We ran r2SCAN+rVV10 on RaSrMgP₂ [Cmc2₁, #36] and found that its energy above hull (E_hull) is 0.0 meV atom⁻¹, its E_coh is 3.69 eV per atom, its mass per unit volume is 4.55 g cm⁻³ and its formation energy E_f calculated with spin–orbit coupling (SOC) is -1.189 eV per atom.
We ran r2SCAN+U on Ca₂FeTa₂O₈ [C2/c, #15] and found that its energy above hull (E_hull) is 95 meV atom⁻¹, its mass per unit volume is 6.42 g cm⁻³ and its formation energy E_f calculated with spin–orbit coupling (SOC) is -3.020 eV per atom.
When Na3Cr3SnS8 [R-3m] is calculated with r²SCAN, the magnitude of e²qQ/h at the Cr site is 1.92 MHz, the highest nuclear quadrupole resonance frequency of chromium is 0.981 MHz, the zz component of the Sn electric-field-gradient tensor in its principal axis system is 0.90 ×10²¹ V/m² and the electric field gradient asymmetry η at the tin nucleus is 0.36.
We ran r2SCAN+U shifted to the HSE06 gap on Mg₁₄FeVO₁₆ [Pmmm, #47] and found that its a-axis refractive index at 589 nm is 1.79, its refractive index n along [010] at λ = 589 nm is 1.83 and its index of refraction for c-polarized light (589 nm) is 1.77.
We ran r²SCAN on Ti3Bi [Pm-3n] and found that its 11 component of the elastic stiffness tensor in Voigt notation is 222 GPa, its 12 component of the elastic stiffness tensor in Voigt notation is 52.7 GPa and its 44 component of the elastic stiffness tensor in Voigt notation is 40.7 GPa.
We ran r²SCAN on RbNiUS₄ [P2₁/m, #11] and found that its magnitude of e²qQ/h at the Ni site is 24.5 MHz and its highest nuclear quadrupole resonance frequency of nickel is 12.9 MHz.
We ran r²SCAN on Sr₂CuSn₃ [Fmmm, #69] and found that its absorption cross section per particle volume (C_abs/V) for a small sphere immersed in water, 400 to 700 nm is 13 μm²/μm³ and its absorption cross section per particle volume (C_abs/V) for a small sphere immersed in water, 700 to 1350 nm is 4.8 μm²/μm³.
When Ca₂HoTaO₆ [P2₁/c, #14] is calculated with r²SCAN, the splitting of the top two valence bands is 0.00 eV.
When juangodoyite Na₂Cu(CO₃)₂ [P2₁/c, #14] is calculated with r²SCAN, the shear modulus G is 21.1 GPa, the modulus of elasticity in tension is 55.8 GPa, the Poisson ratio is 0.32, the mass per unit volume is 3.01 g cm⁻³, the K is 48.7 GPa and the universal anisotropy index (5G_V/GR + KV/KR − 6) is 0.91. Experimentally, it has a density of 2.984 g/cm³ (juangodoyite, powder, calculated from X-ray cell).
When C10H12N2O5 [P21] is calculated with r2SCAN+rVV10, the conduction-band effective mass at 2° from the a axis is 4.1 m0, the electron effective mass along b is 4.6 m0 and the conduction-band effective mass at 2° from the normal to the (001) plane is 39 m0.
When Ba₂CaAs₂ [P2₁/c, #14] is calculated with r2SCAN+rVV10, the splitting of the top two valence bands is 0.00 eV.
When Ba₅PuN₄H₂ [Amm2, #38] is calculated with r²SCAN, the effective valence band density of states (300 K) is 2.4e+20 per cm³, the VB1–VB2 splitting in the spin channel of the VBM is 0.00 eV and the ΔE to VB top of opposite spin is 0.34 eV.
We ran r²SCAN on TaNb₂W [P2/m, #10] and found that its 46 component of the elastic stiffness tensor in Voigt notation is 11.0 GPa.
We ran r2SCAN+rVV10 on Rb₂Pd₃Se₄ [Fddd, #70] and found that its average Bader volume of Rb is 27.8 Å³, its average Bader volume of Pd is 20.3 Å³ and its average Bader volume of Se is 29.9 Å³.
We ran r2SCAN+rVV10 on C₁₂H₁₁N₃O₂ [P1̄, #2] and found that its nitrogen 2p occupation number per atom is 3.4 and its centroid of the occupied N 2p PDOS (E_VBM = 0) is -4.80 eV.
We ran HSE06 on Sr3Cu2O4I2 [I4/mmm] and found that its calculated direct gap Eg^dir is 2.08 eV.